DFT results

- hexagonal FeSc<sub>6</sub>As<sub>2</sub> (P-62m): r2SCAN meta-GGA plasma frequency 1.85 eV, Fermi-surface rms average of v<sub>F</sub> 1.88 ×10⁵ m/s, product of resistivity and mean free path 28.7 ×10⁻¹⁶ Ω m², ω<sub>p</sub>,min 1.72 eV, largest principal value of ω<sub>p</sub> 2.10 eV, best-axis ρλ 23.6 ×10⁻¹⁶ Ω m²